Computed values

Nb_Hf-V_O in m-hafnium oxide (O site surrounded by 4 Hf atoms averaging 2.20 Å away, m_tot(q = -1) = 2 μB, m_tot(q = -2) = 1 μB) was studied in DFT-HSE06 (remark: such barriers missed their lab check, and real ones can be far lower), where its classical barrier for electron capture at charge state -1 (configuration-coordinate diagram) equals 0.07 eV and its activation barrier for capture of an electron at charge -1, Marcus model equals 0.07 eV.